Calculated properties

According to r2SCAN-D4//ωB97X-D3(BJ), the gas-phase dissociative electron attachment e⁻ + SiH2(thf) → SiH(thf)⁻ (as loosely held pieces) + H (thf: tetrahydrofuran) (remark: not checked against measurements) has a thermochemical threshold Eth(0 K) of 2.40 eV. At the B2GP-PLYP-D3(BJ)//ωB97X-D3(BJ) level, dissociative electron attachment to gas-phase InCl3(PH3) yielding InCl2(PH3)⁻ + Cl (remark: not checked against measurements) shows a thermochemical threshold Eth(0 K) of 0.86 eV. According to CCSD(T)//ωB97X-D3(BJ), the reaction NBr3(g) + e⁻ → NBr2(g) + Br⁻(g) (remark: not checked against measurements) has a thermochemical threshold Eth(0 K) of -2.08 eV. According to r2SCAN-D4//ωB97X-D3(BJ), the gas-phase dissociative ionization e⁻ + ZnEt(NiPr2) → ZnEt⁺ + NiPr2 + 2 e⁻ (remark: not checked against measurements) has a thermochemical threshold Eth(0 K) of 9.95 eV. According to B2GP-PLYP-D3(BJ)//ωB97X-D3(BJ), the gas-phase ion-pair formation e⁻ + SiH(OH)2 → SiH(OH)⁺ + OH⁻ + e⁻ (remark: not checked against measurements) has a thermochemical threshold Eth(0 K) of 10.84 eV. At the ωB97M-V//ωB97X-D3(BJ) level, the gas-phase dissociative ionization e⁻ + Si(allyl)F3 → SiF3 + allyl⁺ + 2 e⁻ (remark: not checked against measurements) shows a thermochemical threshold Eth(0 K) of 11.68 eV. At the ωB97M-V//ωB97X-D3(BJ) level, the gas-phase dissociative ionization e⁻ + GaMe(OH) → GaMe⁺ + OH + 2 e⁻ (remark: not checked against measurements) shows a thermochemical threshold Eth(0 K) of 10.65 eV. According to B2GP-PLYP-D3(BJ)//ωB97X-D3(BJ), the gas-phase ion-pair formation e⁻ + BMe2(NHMe) → BMe(NHMe)⁺ + CH3⁻ + e⁻ (remark: not checked against measurements) has a thermochemical threshold Eth(0 K) of 10.17 eV. According to r2SCAN-D4//ωB97X-D3(BJ), the gas-phase ion-pair formation e⁻ + BCl(NMe3) → B(NMe3)⁺ + Cl⁻ + e⁻ (remark: not checked against measurements) has a thermochemical threshold Eth(0 K) of 6.65 eV. According to CCSD(T)//ωB97X-D3(BJ), the gas-phase dissociative ionization e⁻ + B(SiMe3)Cl2 → BCl2⁺ + SiMe3 + 2 e⁻ (remark: not checked against measurements) has a thermochemical threshold Eth(0 K) of 11.21 eV. At the ωB97M-V//ωB97X-D3(BJ) level, the gas-phase dissociative electron attachment e⁻ + SiF3(NMe2) → SiF3 + NMe2⁻ (remark: not checked against measurements) shows a thermochemical threshold Eth(0 K) of 4.11 eV. According to CCSD(T)//ωB97X-D3(BJ), Pt⁻ production from gas-phase PtF by electron attachment with F atom loss (remark: not checked against measurements) has a thermochemical threshold Eth(0 K) of 1.33 eV. According to r2SCAN-D4//ωB97X-D3(BJ), the gas-phase dissociative electron attachment e⁻ + Hf(NEtMe)2 → Hf(NEtMe) + NEtMe⁻ (remark: not checked against measurements) has a thermochemical threshold Eth(0 K) of 3.03 eV. At the r2SCAN-D4//ωB97X-D3(BJ) level, the EI fragmentation SnCl2(AsH3) + e⁻ → [AsH3]⁺ + SnCl2 + 2e⁻ (gas phase) (remark: not checked against measurements) shows a thermochemical threshold Eth(0 K) of 10.07 eV. At the r2SCAN-D4//ωB97X-D3(BJ) level, the gas-phase dissociative electron attachment e⁻ + GeCl3(Me-amd) → GeCl2(Me-amd) + Cl⁻ (Me-amd: N,N'-dimethylacetamidinato) (remark: not checked against measurements) shows a thermochemical threshold Eth(0 K) of 0.09 eV. At the ωB97M-V//ωB97X-D3(BJ) level, the gas-phase electron-impact dissociative ionization e + CF3CHFCHF2 → CF3CHFCHF⁺ + F + 2e (parent molecule: 1,1,1,2,3,3-hexafluoropropane) shows a thermochemical threshold Eth(0 K) of 13.90 eV.